DFT results

Compound & Case & Theory & Remark & Result \\
\hline
hydroxylated m-HfO$_{2}$($\bar{1}$11) slab with 2.3 singly coordinated and 2.3 bridge-bonded OH groups per nm² of surface & Si atom (in Cl5Si2; bonded to 2 Cl and Si, and to O of the surface) of reacted Si2Cl6 (split into Cl5Si2 (on Hf and O) and Cl (on Hf)), 0.76 nm⁻² coverage & r²SCAN ΔSCF on r²SCAN+rVV10 geometries & its lab check passed, but had no case like this; other products may be lower & binding energy E$_{b}$ of the silicon 2p3/2 level with respect to the vacuum level of the surface without adsorbates (calibrated to one measured line) 107.12 eV \\
H/Si(100)-(2×1) (1 ML, one H per dimer atom) & surface Si atom (bonded to 2 H and 2 Si; 0.1 Å above the adsorbate-free surface's top heavy atom) beside reacted AlHMe2 (inserted into a surface Si-Si bond), 0.85 nm⁻² coverage & PBEsol ΔSCF on r²SCAN+rVV10 geometries & its lab check passed, but had no case like this; other products may be lower & binding energy E$_{b}$ of the silicon 2p3/2 level with respect to the vacuum level of the surface without adsorbates (calibrated to one measured line) 104.76 eV; ΔBE(Si 2p3/2) vs. the substrate peak 0.77 eV \\
α-cristobalite SiO2(101) with 4.9 Cl per nm² & surface Si atom (bonded to 3 O, and to O of the adsorbate; 2.4 Å below the adsorbate-free surface's top heavy atom) beside reacted atomic O (turned into ClO (with Cl from the slab, on Si)), coverage 0.61 per nm² & PBEsol ΔSCF on r²SCAN+rVV10 geometries & its lab check passed, but had no case like this; other products may be lower & binding energy E$_{b}$ of the silicon 2p3/2 level with respect to the vacuum level of the surface without adsorbates (calibrated to one measured line) 108.81 eV; ΔBE(Si 2p3/2) vs. the substrate peak 0.04 eV \\
adsorbate-free β-Si$_{3}$N$_{4}$(10$\bar{1}$0) & surface Si atom (bonded to 3 N, and to Cl of the adsorbate; 0.4 Å above the adsorbate-free surface's top heavy atom; Si-N 1.68 to 1.74 Å, Si-adsorbate Cl 2.21 Å) beside reacted HfCl4 (split into Cl2Hf (on N and Si) and 2 × Cl (on Si)), 0.76 nm⁻² coverage & PBEsol ΔSCF on r²SCAN+rVV10 geometries & its lab check passed, but had no case like this; other products may be lower & binding energy E$_{b}$ of the silicon 2p3/2 level with respect to the vacuum level of the surface without adsorbates (calibrated to one measured line) 108.38 eV; ΔBE(Si 2p3/2) vs. the substrate peak 1.11 eV \\